First-principles data

Calculations on Cu5PdAu6In4 [Fmmm] with PET-OMAD-S (machine-learned potential) yield a Voigt–Reuss–Hill shear modulus of 22.09 GPa, an E_VRH of 62.60 GPa, a frequency of the highest optical mode at Γ in the computed cell of 191.1 cm^-1, a ΔE_mix vs. Pmmm Pd3Au3In2 and Pmmm Cu3Au3In2 of -2.223 meV/atom, a Poisson's ratio ν_H in the Hill approximation of 0.417 and a longitudinal acoustic velocity (polycrystalline average) of 3.401 km s⁻¹.
With PET-OMat-S+D3(BJ) (machine-learned potential), we obtain for In2GaTeSe2 [P3m1] a Voigt–Reuss–Hill shear modulus of 15.01 GPa, an E_VRH of 38.16 GPa, a C11 of 64.61 GPa, a C12 of 21.39 GPa, a C13 of 13.09 GPa and a C33 of 37.59 GPa.
With DFT-HSE06, we obtain for ZnLaSn [I4/mmm] a Voigt–Reuss–Hill shear modulus of 35.16 GPa, an E_VRH of 87.79 GPa, a Poisson's ratio ν_H in the Hill approximation of 0.248, a longitudinal acoustic velocity (polycrystalline average) of 3.948 km s⁻¹, a shear sound speed (polycrystalline) of 2.284 km s⁻¹ and an elastic Debye temperature θ_D of 253.1 K.
Calculations on CaCoPdGe2 [I-4m2] with PET-OMat-S (machine-learned potential) yield a Voigt–Reuss–Hill shear modulus of 35.10 GPa, an E_VRH of 92.30 GPa, a C11 of 125.8 GPa, a C12 of 41.40 GPa, a C13 of 71.37 GPa and a C33 of 140.5 GPa.
Calculations on BaMgGe [Pnma] with DFT-r2SCAN yield a Voigt–Reuss–Hill shear modulus of 20.17 GPa, an E_VRH of 49.84 GPa, a Poisson's ratio ν_H in the Hill approximation of 0.235, a longitudinal acoustic velocity (polycrystalline average) of 3.574 km s⁻¹, a shear sound speed (polycrystalline) of 2.102 km s⁻¹ and an elastic Debye temperature θ_D of 227.3 K.
With SevenNet-0 (machine-learned potential), we obtain for Sc3Ru3BP2 [P-62m] a Voigt–Reuss–Hill shear modulus of 52.71 GPa, an E_VRH of 144.2 GPa, a C11 of 267.8 GPa, a C12 of 189.1 GPa, a C13 of 146.8 GPa and a C33 of 193.4 GPa.
With r²SCAN+D3(BJ), we obtain for Bi2Se3 [Cm] a Voigt–Reuss–Hill shear modulus of 18.05 GPa, an E_VRH of 45.87 GPa and a Poisson's ratio ν_H in the Hill approximation of 0.271. In the lab, Bi2Se3 (rhombohedral, R-3m) shows a Young's modulus of 58.6 GPa (298 K, 360 nm polycrystalline (001)-oriented film on sapphire, nanoindentation).
Calculations on CuMn2S4 [Fd-3m] with PET-OMat-S (machine-learned potential) yield a Voigt–Reuss–Hill shear modulus of 34.74 GPa, an E_VRH of 93.71 GPa, a C11 of 154.4 GPa, a C12 of 77.53 GPa, a C44 of 32.48 GPa and a Poisson's ratio ν_H in the Hill approximation of 0.349.
With PET-MAD-S 1.6 (machine-learned potential), we obtain for Mg6InBi5 [P-1] a Voigt–Reuss–Hill shear modulus of 12.80 GPa, an E_VRH of 34.63 GPa, a Poisson's ratio ν_H in the Hill approximation of 0.352, a longitudinal acoustic velocity (polycrystalline average) of 2.927 km s⁻¹, a shear sound speed (polycrystalline) of 1.398 km s⁻¹ and an elastic Debye temperature θ_D of 154.9 K.
Calculations on HfNi6Ge6 [P6/mmm] with PET-OMat-S (machine-learned potential) yield a Voigt–Reuss–Hill shear modulus of 57.89 GPa, an E_VRH of 153.3 GPa, a C11 of 202.3 GPa, a C12 of 106.8 GPa, a C13 of 96.80 GPa and a C33 of 319.8 GPa.
Calculations on MgSnBi2 [I-42d] with DFT-PBEsol yield a Voigt–Reuss–Hill shear modulus of 10.73 GPa, an E_VRH of 29.06 GPa, a C11 of 41.97 GPa, a C12 of 28.87 GPa, a C13 of 28.59 GPa and a C33 of 43.37 GPa.
Calculations on Sr3Cu2Sn4 [C2/m] with PET-MAD-S 1.6 (machine-learned potential) yield a Voigt–Reuss–Hill shear modulus of 27.35 GPa, an E_VRH of 67.43 GPa, a Poisson's ratio ν_H in the Hill approximation of 0.233, a longitudinal acoustic velocity (polycrystalline average) of 3.750 km s⁻¹, a shear sound speed (polycrystalline) of 2.213 km s⁻¹ and an elastic Debye temperature θ_D of 238.8 K.
Calculations on Ca2Mg2Ag5Au3In4 [Cm] with PET-OMat-S (machine-learned potential) yield a Voigt–Reuss–Hill shear modulus of 12.80 GPa, an E_VRH of 35.55 GPa, a frequency of the highest optical mode at Γ in the computed cell of 247.0 cm^-1, a Poisson's ratio ν_H in the Hill approximation of 0.388, a longitudinal acoustic velocity (polycrystalline average) of 2.859 km s⁻¹ and a shear sound speed (polycrystalline) of 1.221 km s⁻¹.
With MACE-MPA-0 (machine-learned potential), we obtain for Zr3Ru3Ge2Si [P-62m] a Voigt–Reuss–Hill shear modulus of 87.17 GPa, an E_VRH of 229.1 GPa, a C11 of 316.4 GPa, a C12 of 151.6 GPa, a C13 of 165.8 GPa and a C33 of 254.9 GPa.
Calculations on Hf2ZrSnO8 [P-42m] with DFT-r2SCAN yield a Voigt–Reuss–Hill shear modulus of 47.40 GPa, an E_VRH of 133.1 GPa, a ΔE_mix vs. P-43m Zr3SnO8 and P-43m Hf3SnO8 of 0.463 meV/atom, a Poisson's ratio ν_H in the Hill approximation of 0.404, a longitudinal acoustic velocity (polycrystalline average) of 5.823 km s⁻¹ and a shear sound speed (polycrystalline) of 2.334 km s⁻¹.
With PET-OMAD-S (machine-learned potential), we obtain for Pd5Pt3Zn3 [Cm] a Voigt–Reuss–Hill shear modulus of 51.24 GPa, an E_VRH of 141.0 GPa, a frequency of the highest optical mode at Γ in the computed cell of 202.3 cm^-1, a ΔE_mix vs. C2/m Pd8Zn3 and C2/m Pt8Zn3 of -0.609 meV/atom, a Poisson's ratio ν_H in the Hill approximation of 0.375 and a longitudinal acoustic velocity (polycrystalline average) of 4.306 km s⁻¹.
Calculations on CoPt3 [I4/mmm] with MEAM (force field) yield a Voigt–Reuss–Hill shear modulus of 73.98 GPa, an E_VRH of 202.5 GPa, a C11 of 315.1 GPa, a C12 of 226.1 GPa, a C13 of 224.8 GPa and a C33 of 325.7 GPa.
Calculations on ZrNb2VN4 [Pmm2] with PET-OMAD-S (machine-learned potential) yield a Voigt–Reuss–Hill shear modulus of 149.4 GPa, an E_VRH of 381.2 GPa and a Poisson's ratio ν_H in the Hill approximation of 0.276.
With MACE-MPA-0 (machine-learned potential), we obtain for Hf2Co3Ge [P63/mmc] a Voigt–Reuss–Hill shear modulus of 72.68 GPa, an E_VRH of 191.9 GPa, a C11 of 297.9 GPa, a C12 of 115.1 GPa, a C13 of 118.3 GPa and a C33 of 303.0 GPa.
With PET-OMAD-S (machine-learned potential), we obtain for HgGaSbTe [R3m] a Voigt–Reuss–Hill shear modulus of 18.43 GPa, an E_VRH of 48.40 GPa, a C11 of 67.95 GPa, a C12 of 27.16 GPa, a C13 of 29.13 GPa and a C33 of 84.28 GPa.
With r²SCAN+D3(BJ), we obtain for SbTeBr [P3m1] a Voigt–Reuss–Hill shear modulus of 13.76 GPa, an E_VRH of 34.47 GPa, a C11 of 58.31 GPa, a C12 of 15.79 GPa, a C13 of 11.98 GPa and a C33 of 27.72 GPa.
With MACE-MPA-0 (machine-learned potential), we obtain for LaScNiP2 [P63mc] a Voigt–Reuss–Hill shear modulus of 59.43 GPa, an E_VRH of 150.3 GPa, a C11 of 180.6 GPa, a C12 of 76.30 GPa, a C13 of 64.60 GPa and a C33 of 184.8 GPa.
With PET-OMat-S (machine-learned potential), we obtain for Pb5SSe4 [I4/m] a Voigt–Reuss–Hill shear modulus of 23.11 GPa, an E_VRH of 59.25 GPa, a C11 of 97.47 GPa, a C12 of 25.55 GPa, a C13 of 12.87 GPa and a C33 of 110.2 GPa.
Calculations on Y2Co2Ga [C2/c] with MACE-MPA-0 (machine-learned potential) yield a Voigt–Reuss–Hill shear modulus of 39.59 GPa, an E_VRH of 103.0 GPa, a Poisson's ratio ν_H in the Hill approximation of 0.300, a longitudinal acoustic velocity (polycrystalline average) of 4.592 km s⁻¹, a shear sound speed (polycrystalline) of 2.453 km s⁻¹ and an elastic Debye temperature θ_D of 308.8 K.